Simulation summary

orthorhombic PdPtSe2 in Pmmm | r2SCAN+rVV10 | mean atomic volume 21 A^3/atom
tetragonal Cu2HgTiSe4 in I-42m, temperature: 600, bands: hse06, carriers: holes, doping: 19 | perturbation theory (r2SCAN) | electronic relative permittivity εel provided to AMSET 12.8
trigonal cesium hexafluorohafnate (Cs2HfF6) in P-3m1, (10-10) face | r2SCAN | surface energy γ 0.2 J/m2
cubic BeThO3 in Pm-3m | HSE06 | calculated Eg (direct) 4.02 eV
Cs2Te2 in Pbam, (201) surface | r2SCAN+rVV10 | surface energy γ 0.3 J/m2
rhombohedral Mg3AlN3 in R3m | r2SCAN | calculated energy gap 2.6 eV
monoclinic SrThV2O6 in P21/m | r2SCAN+U | maximum magnetic moment on an individual atom 1.48 μ_B | saturation magnetisation μ_0M_s 0.00 T | min(E_non-FM) − EFM -17 meV per magnetic atom
orthorhombic CuFeTeSe in Pmm2 | r2SCAN | net magnetic moment μ 0.0 μB per atom
monoclinic RbTlCdS3 in Cc | HSE06 | calculated Eg (direct) 2.14 eV
tetragonal Mg2ZnAs2 in I41/acd | r2SCAN+rVV10 | formation energy -0.5 eV per atom
tetragonal Bi8TiF6 in P4212 | r2SCAN | mean atomic volume 28 A^3/atom
monoclinic NaPdCu2ZnBi in Cm | r2SCAN | mean atomic volume 17 A^3/atom
LiVO3 in Pbcn | r2SCAN | mean atomic volume 12 A^3/atom
Cs2CuVO5 in P21/m | r2SCANh | net magnetic moment μ 0.0 μB per atom
tetragonal Si3C2S2 in P-4m2 | r2SCAN+D4 | mass density 2.82 g cm⁻³
tetragonal K4NaGaV4O14 in P-4, temperature: 300 | Boltzmann equation in the hybrid HSE06 | average phonon linewidth as a percentage of frequency at 300 K from a BTE calculation at the HSE06 level 18.04 %
rhombohedral actinium sulfide (Ac2S3) in R-3c | r2SCAN | mass density 5.56 g cm⁻³ | energy relative to the most stable decomposition products 71 meV/atom | cohesive energy per atom 5.64 eV per atom [experiment: Ac2S3 (cubic Ce2S3 type, I-43d): density 6.75 g/cm³ (X-ray density from lattice constants, X-ray diffraction)]
Al6Sb4Te3 in Imm2 | Boltzmann equation in r2SCAN+rVV10 | coherence fraction κC/(κP + κC) at 300 K from r2SCAN BTE calculations 1.07 % | r2SCAN+rVV10 anisotropy ratio (max/min) of the lattice thermal conductivity at 300 K 2.6 | lowest directional κL at 300 K (r2SCAN+vdW) 5.06 W/mK | average frequency-normalised phonon broadening at 300 K from r2SCAN including dispersion interactions 0.4 % | average lattice thermal conductivity at 300 K from the Boltzmann transport equation with r2SCAN 8.69 W/mK
Nb3BN in R-3, (2-1-16) surface | r2SCAN | work function Φ 3.9 eV
pyrochlore tungsten trioxide | r2SCAN+U | mass density 5.72 g cm⁻³ | energy relative to the most stable decomposition products 46 meV/atom [experiment: WO3 (P21/c): density 7.16 g/cm³ (crystalline, approximate)]
cubic SiPF7 in P213, (210) face | r2SCAN+rVV10 | E_vac − E_VBM 8.0 eV
NbMoSi in Fmmm | PBEsol | formation energy -0.5 eV per atom
tetragonal Li4Pd2GeTe in P-4m2, (112) face | r2SCAN+rVV10 | work function Φ 3.9 eV
tetragonal Zr4MoSi3 in I4/mcm | PBEsol | bulk modulus K 156 GPa